Q: What does r2SCAN give for H at the (10-13)[1-210] symmetric tilt grain boundary of hcp Ru (Γ = 1/0.67 atoms/nm²) (remark: this method missed its lab check)?
A: The ΔE_seg for the lowest-energy segregation site, bulk Ru interstitial reference (negative = attractive) is -0.24 eV.

Q: What does RPBE give for H segregated to the coincidence interface between Ru(0001) and TiN(001) (one solute per 1.01 nm² of interface, lattice-matched at 16:11 surface cells with a 4.3° twist, mismatch strain of 3.1% and -0.2% taken up by TiN) (remark: not checked against measurements; an idealized interface, with no sites tried inside the TiN)?
A: The ΔE_seg for the lowest-energy segregation site, bulk Ru interstitial reference (negative = attractive) is -0.13 eV.